Q: What does ωB97M-V/SMD//B3LYP-D4 with 12 explicit outer waters give for the aqueous equilibrium [TiO(C2H3O2)2(H2O)2] ⇌ [Ti(C2H3O2)2(OH)3]⁻ + H⁺ (ligand, in any protonation state: acetate) (remark: this method missed its lab check; the method's mean absolute error on like measurements is 1.6 log units)?
A: The dissociation constant (pKa, 25 °C) is 5.2 and the ΔrG° at 25 °C is 29.6 kJ mol⁻¹.

Q: What does r2SCAN-D4/SMD//B3LYP-D4 with 12 explicit outer waters give for H⁺ release from aqueous [Hg(C5H7O2)(H2O)3]⁺ with elimination of H2O to form dissolved [Hg(C5H7O2)(OH)(H2O)] (ligand, in any protonation state: acetylacetonate) (remark: the same calculation in ωB97M-V/SMD missed its lab check; the method's mean absolute error on like measurements is 2.6 log units)?
A: The dissociation constant (pKa, 25 °C) is 2.2.

Task: estimate the r2SCAN-D4/SMD//B3LYP-D4 with no outer waters and a literature proton hydration energy result for the deprotonation of [Co(C2H5O7P2)(H2O)3] to [Co(C2H4O7P2)(H2O)3]⁻ and H⁺ in aqueous solution (ligand, in any protonation state: 1-hydroxyethane-1,1-diphosphonate) (remark: the same calculation in ωB97M-V/SMD missed its lab check; the method's mean absolute error on like measurements is 4.0 log units; a ligand is largely a radical, so the oxidation state is only formal).
Answer: dissociation constant (pKa, 25 °C) 2.3

Q: What does r2SCAN-D4/SMD//B3LYP-D4 with 12 explicit outer waters give for the aqueous equilibrium [Y(C2H3O2)(H2O)6]²⁺ ⇌ [Y(C2H3O2)(OH)(H2O)5]⁺ + H⁺ (ligand, in any protonation state: acetate) (remark: the same calculation in ωB97M-V/SMD missed its lab check; the method's mean absolute error on like measurements is 2.6 log units)?
A: The dissociation constant (pKa, 25 °C) is 5.4.